Simulation summary

formula	symmetry	system	functional	result
TmFeRh2	Fm-3m	(311) surface	DFT-r2SCAN	work function φ 3.55 eV
InRhSb<sub>2</sub>	C2/c	-	r²SCAN+rVV10	D<sub>calc</sub> 8.08 g/cc; energy above the lowest-energy combination of other phases 65 meV atom⁻¹; cohesive energy 3.87 eV/atom; electronic density of states at the Fermi level N(E<sub>F</sub>) 0.22 per eV per atom
BaI<sub>2</sub>O<sub>6</sub>	P-3	-	diffusion Monte Carlo on cohesion (with LDA's fixed nodes, against r²SCAN)	change in cohesive energy on going from DFT to diffusion QMC -0.12 eV/atom
Ba4CaGe	P21/m	-	DFT-r2SCAN	D<sub>calc</sub> 3.50 g/cc; cohesive energy 2.65 eV/atom; electronic density of states at the Fermi level N(E<sub>F</sub>) 0.66 per eV per atom